Calculated properties

gaseous ZrCl3(NiPr2), name: trichloro(diisopropylamido)zirconium; binary-encounter-Bethe (BEB) theory on Hartree-Fock orbitals with an ωB97M-V threshold (remark: not checked against measurements); ⟨σ_ion v⟩ for Maxwellian electrons at kT_e = 2 eV: 4.6e-16 m³/s; ⟨σ_ion v⟩ for Maxwellian electrons at kT_e = 3 eV: 4.3e-15 m³/s; ⟨σ_ion v⟩ for Maxwellian electrons at kT_e = 5 eV: 3.3e-14 m³/s; ⟨σ_ion v⟩ for Maxwellian electrons at kT_e = 10 eV: 1.9e-13 m³/s
gaseous S(OMe)2, name: dimethoxosulfur; binary-encounter-Bethe (BEB) theory on G0W0 levels//ωB97X-D3(BJ) (remark: not checked against measurements); ⟨σ_ion v⟩ for Maxwellian electrons at kT_e = 2 eV: 3.5e-16 m³/s; ⟨σ_ion v⟩ for Maxwellian electrons at kT_e = 3 eV: 2.6e-15 m³/s; ⟨σ_ion v⟩ for Maxwellian electrons at kT_e = 5 eV: 1.6e-14 m³/s; ⟨σ_ion v⟩ for Maxwellian electrons at kT_e = 10 eV: 8.5e-14 m³/s
gaseous Rh(C5Me5)(CO)2, name: dicarbonyl(pentamethylcyclopentadienyl)rhodium; binary-encounter-Bethe (BEB) theory on G0W0 levels//ωB97X-D3(BJ) (remark: not checked against measurements); ⟨σ_ion v⟩ for Maxwellian electrons at kT_e = 2 eV: 1.8e-15 m³/s; ⟨σ_ion v⟩ for Maxwellian electrons at kT_e = 3 eV: 1.1e-14 m³/s; ⟨σ_ion v⟩ for Maxwellian electrons at kT_e = 5 eV: 5.8e-14 m³/s; ⟨σ_ion v⟩ for Maxwellian electrons at kT_e = 10 eV: 2.8e-13 m³/s
gaseous RuCl(CO), name: carbonylchlororuthenium; binary-encounter-Bethe (BEB) theory on G0W0 levels//ωB97X-D3(BJ) (remark: not checked against measurements; a ground state's spin is unsure); ⟨σ_ion v⟩ for Maxwellian electrons at kT_e = 2 eV: 4.4e-16 m³/s; ⟨σ_ion v⟩ for Maxwellian electrons at kT_e = 3 eV: 3.3e-15 m³/s; ⟨σ_ion v⟩ for Maxwellian electrons at kT_e = 5 eV: 2e-14 m³/s; ⟨σ_ion v⟩ for Maxwellian electrons at kT_e = 10 eV: 9.3e-14 m³/s
gaseous IrCp(NMe3), name: (cyclopentadienyl)(trimethylamine)iridium; binary-encounter-Bethe (BEB) theory on Hartree-Fock orbitals with an ωB97M-V threshold (remark: not checked against measurements); ⟨σ_ion v⟩ for Maxwellian electrons at kT_e = 2 eV: 2.9e-15 m³/s
gaseous BClBr, name: bromochloroboron; binary-encounter-Bethe (BEB) theory on G0W0 levels//ωB97X-D3(BJ) (remark: not checked against measurements); ⟨σ_ion v⟩ for Maxwellian electrons at kT_e = 2 eV: 2.8e-16 m³/s; ⟨σ_ion v⟩ for Maxwellian electrons at kT_e = 3 eV: 2.2e-15 m³/s; ⟨σ_ion v⟩ for Maxwellian electrons at kT_e = 5 eV: 1.4e-14 m³/s; ⟨σ_ion v⟩ for Maxwellian electrons at kT_e = 10 eV: 7e-14 m³/s
gaseous SiCl(NCO), name: chloro(isocyanato)silicon; binary-encounter-Bethe (BEB) theory on G0W0 levels//ωB97X-D3(BJ) (remark: not checked against measurements); ⟨σ_ion v⟩ for Maxwellian electrons at kT_e = 2 eV: 2.4e-16 m³/s; ⟨σ_ion v⟩ for Maxwellian electrons at kT_e = 3 eV: 2.1e-15 m³/s; ⟨σ_ion v⟩ for Maxwellian electrons at kT_e = 5 eV: 1.4e-14 m³/s; ⟨σ_ion v⟩ for Maxwellian electrons at kT_e = 10 eV: 7.4e-14 m³/s
gaseous Pt(CO)2(NCMe), name: (acetonitrile)dicarbonylplatinum; binary-encounter-Bethe (BEB) theory on G0W0 levels//ωB97X-D3(BJ) (remark: not checked against measurements); ⟨σ_ion v⟩ for Maxwellian electrons at kT_e = 2 eV: 6.1e-16 m³/s; ⟨σ_ion v⟩ for Maxwellian electrons at kT_e = 3 eV: 4.4e-15 m³/s; ⟨σ_ion v⟩ for Maxwellian electrons at kT_e = 5 eV: 2.6e-14 m³/s; ⟨σ_ion v⟩ for Maxwellian electrons at kT_e = 10 eV: 1.3e-13 m³/s
gaseous TeHPh, name: hydrido(phenyl)tellurium; binary-encounter-Bethe (BEB) theory on G0W0 levels//ωB97X-D3(BJ) (remark: not checked against measurements); ⟨σ_ion v⟩ for Maxwellian electrons at kT_e = 2 eV: 1.1e-15 m³/s; ⟨σ_ion v⟩ for Maxwellian electrons at kT_e = 3 eV: 7.1e-15 m³/s; ⟨σ_ion v⟩ for Maxwellian electrons at kT_e = 5 eV: 3.7e-14 m³/s; ⟨σ_ion v⟩ for Maxwellian electrons at kT_e = 10 eV: 1.6e-13 m³/s
gaseous SiCl4(NHMe2), name: tetrachloro(dimethylamine)silicon; binary-encounter-Bethe (BEB) theory on G0W0 levels//ωB97X-D3(BJ) (remark: not checked against measurements); ⟨σ_ion v⟩ for Maxwellian electrons at kT_e = 2 eV: 4.8e-16 m³/s; ⟨σ_ion v⟩ for Maxwellian electrons at kT_e = 3 eV: 4.5e-15 m³/s; ⟨σ_ion v⟩ for Maxwellian electrons at kT_e = 5 eV: 3.2e-14 m³/s; ⟨σ_ion v⟩ for Maxwellian electrons at kT_e = 10 eV: 1.7e-13 m³/s
gaseous InFCl2, name: dichlorofluoroindium; binary-encounter-Bethe (BEB) theory on G0W0 levels//ωB97X-D3(BJ) (remark: not checked against measurements); ⟨σ_ion v⟩ for Maxwellian electrons at kT_e = 2 eV: 1.3e-16 m³/s; ⟨σ_ion v⟩ for Maxwellian electrons at kT_e = 3 eV: 1.5e-15 m³/s; ⟨σ_ion v⟩ for Maxwellian electrons at kT_e = 5 eV: 1.2e-14 m³/s; ⟨σ_ion v⟩ for Maxwellian electrons at kT_e = 10 eV: 6.9e-14 m³/s
gaseous Sb(NEtMe)2(OH), name: bis(ethylmethylamido)(hydroxo)antimony; binary-encounter-Bethe (BEB) theory on Hartree-Fock orbitals with an ωB97M-V threshold (remark: not checked against measurements); ⟨σ_ion v⟩ for Maxwellian electrons at kT_e = 2 eV: 7.9e-16 m³/s; ⟨σ_ion v⟩ for Maxwellian electrons at kT_e = 3 eV: 5.4e-15 m³/s; ⟨σ_ion v⟩ for Maxwellian electrons at kT_e = 5 eV: 3.3e-14 m³/s; ⟨σ_ion v⟩ for Maxwellian electrons at kT_e = 10 eV: 1.7e-13 m³/s
gaseous ZnBr2, name: zinc dibromide; binary-encounter-Bethe (BEB) theory on G0W0 levels//ωB97X-D3(BJ) (remark: not checked against measurements); ⟨σ_ion v⟩ for Maxwellian electrons at kT_e = 2 eV: 3.1e-16 m³/s; ⟨σ_ion v⟩ for Maxwellian electrons at kT_e = 3 eV: 2.7e-15 m³/s; ⟨σ_ion v⟩ for Maxwellian electrons at kT_e = 5 eV: 1.8e-14 m³/s; ⟨σ_ion v⟩ for Maxwellian electrons at kT_e = 10 eV: 8.6e-14 m³/s
gaseous Ni(CO)2, name: dicarbonylnickel; binary-encounter-Bethe (BEB) theory on G0W0 levels//ωB97X-D3(BJ) (remark: not checked against measurements); ⟨σ_ion v⟩ for Maxwellian electrons at kT_e = 2 eV: 5.5e-16 m³/s; ⟨σ_ion v⟩ for Maxwellian electrons at kT_e = 3 eV: 3e-15 m³/s; ⟨σ_ion v⟩ for Maxwellian electrons at kT_e = 5 eV: 1.5e-14 m³/s; ⟨σ_ion v⟩ for Maxwellian electrons at kT_e = 10 eV: 6.8e-14 m³/s
gaseous Zr(OMe)3(SMe), name: (methanethiolato)trimethoxozirconium; binary-encounter-Bethe (BEB) theory on G0W0 levels//ωB97X-D3(BJ) (remark: not checked against measurements); ⟨σ_ion v⟩ for Maxwellian electrons at kT_e = 2 eV: 9.4e-16 m³/s; ⟨σ_ion v⟩ for Maxwellian electrons at kT_e = 3 eV: 6.7e-15 m³/s; ⟨σ_ion v⟩ for Maxwellian electrons at kT_e = 5 eV: 4e-14 m³/s; ⟨σ_ion v⟩ for Maxwellian electrons at kT_e = 10 eV: 1.9e-13 m³/s
gaseous HfCl3(O2CH), name: trichloro(formato)hafnium; binary-encounter-Bethe (BEB) theory on G0W0 levels//ωB97X-D3(BJ) (remark: not checked against measurements); ⟨σ_ion v⟩ for Maxwellian electrons at kT_e = 2 eV: 2.5e-16 m³/s; ⟨σ_ion v⟩ for Maxwellian electrons at kT_e = 3 eV: 2.7e-15 m³/s; ⟨σ_ion v⟩ for Maxwellian electrons at kT_e = 5 eV: 2.1e-14 m³/s; ⟨σ_ion v⟩ for Maxwellian electrons at kT_e = 10 eV: 1.2e-13 m³/s
gaseous [TaF5]2, name: tantalum pentafluoride dimer; binary-encounter-Bethe (BEB) theory on G0W0 levels//ωB97X-D3(BJ) (remark: not checked against measurements); ⟨σ_ion v⟩ for Maxwellian electrons at kT_e = 2 eV: 3e-17 m³/s; ⟨σ_ion v⟩ for Maxwellian electrons at kT_e = 3 eV: 6.2e-16 m³/s; ⟨σ_ion v⟩ for Maxwellian electrons at kT_e = 5 eV: 8.1e-15 m³/s; ⟨σ_ion v⟩ for Maxwellian electrons at kT_e = 10 eV: 7e-14 m³/s
gaseous Zn(NEt2), name: (diethylamido)zinc; binary-encounter-Bethe (BEB) theory on Hartree-Fock orbitals with an ωB97M-V threshold (remark: not checked against measurements); ⟨σ_ion v⟩ for Maxwellian electrons at kT_e = 2 eV: 1e-15 m³/s; ⟨σ_ion v⟩ for Maxwellian electrons at kT_e = 3 eV: 5.5e-15 m³/s
gaseous PH2(CF3), name: (trifluoromethyl)phosphine; binary-encounter-Bethe (BEB) theory on G0W0 levels//ωB97X-D3(BJ) (remark: not checked against measurements); ⟨σ_ion v⟩ for Maxwellian electrons at kT_e = 2 eV: 8.5e-17 m³/s; ⟨σ_ion v⟩ for Maxwellian electrons at kT_e = 3 eV: 8.9e-16 m³/s; ⟨σ_ion v⟩ for Maxwellian electrons at kT_e = 5 eV: 7.3e-15 m³/s; ⟨σ_ion v⟩ for Maxwellian electrons at kT_e = 10 eV: 4.6e-14 m³/s
gaseous B2Cl4, name: diboron tetrachloride; binary-encounter-Bethe (BEB) theory on G0W0 levels//ωB97X-D3(BJ) (remark: not checked against measurements); ⟨σ_ion v⟩ for Maxwellian electrons at kT_e = 2 eV: 2.4e-16 m³/s; ⟨σ_ion v⟩ for Maxwellian electrons at kT_e = 3 eV: 2.6e-15 m³/s; ⟨σ_ion v⟩ for Maxwellian electrons at kT_e = 5 eV: 2e-14 m³/s; ⟨σ_ion v⟩ for Maxwellian electrons at kT_e = 10 eV: 1.1e-13 m³/s
gaseous SiMe3(SMe), name: (methanethiolato)trimethylsilane; binary-encounter-Bethe (BEB) theory on G0W0 levels//ωB97X-D3(BJ) (remark: not checked against measurements); ⟨σ_ion v⟩ for Maxwellian electrons at kT_e = 2 eV: 6.2e-16 m³/s; ⟨σ_ion v⟩ for Maxwellian electrons at kT_e = 3 eV: 4.8e-15 m³/s; ⟨σ_ion v⟩ for Maxwellian electrons at kT_e = 5 eV: 3e-14 m³/s; ⟨σ_ion v⟩ for Maxwellian electrons at kT_e = 10 eV: 1.5e-13 m³/s
gaseous TiF(NH3), name: amminefluorotitanium; binary-encounter-Bethe (BEB) theory on G0W0 levels//ωB97X-D3(BJ) (remark: not checked against measurements; a ground state's spin is unsure); ⟨σ_ion v⟩ for Maxwellian electrons at kT_e = 2 eV: 2.2e-15 m³/s; ⟨σ_ion v⟩ for Maxwellian electrons at kT_e = 3 eV: 8.1e-15 m³/s; ⟨σ_ion v⟩ for Maxwellian electrons at kT_e = 5 eV: 2.8e-14 m³/s; ⟨σ_ion v⟩ for Maxwellian electrons at kT_e = 10 eV: 9.2e-14 m³/s
gaseous Fe(CO)4(NMe3), name: tetracarbonyl(trimethylamine)iron; binary-encounter-Bethe (BEB) theory on Hartree-Fock orbitals with an ωB97M-V threshold (remark: not checked against measurements; its ionization threshold is unsure); ⟨σ_ion v⟩ for Maxwellian electrons at kT_e = 2 eV: 7.4e-16 m³/s; ⟨σ_ion v⟩ for Maxwellian electrons at kT_e = 3 eV: 4.1e-15 m³/s; ⟨σ_ion v⟩ for Maxwellian electrons at kT_e = 5 eV: 2.3e-14 m³/s; ⟨σ_ion v⟩ for Maxwellian electrons at kT_e = 10 eV: 1.3e-13 m³/s
gaseous ZrCl(OMe)3, name: chlorotrimethoxozirconium; binary-encounter-Bethe (BEB) theory on Hartree-Fock orbitals with an ωB97M-V threshold (remark: not checked against measurements); ⟨σ_ion v⟩ for Maxwellian electrons at kT_e = 2 eV: 2.7e-16 m³/s; ⟨σ_ion v⟩ for Maxwellian electrons at kT_e = 3 eV: 2.7e-15 m³/s; ⟨σ_ion v⟩ for Maxwellian electrons at kT_e = 5 eV: 2e-14 m³/s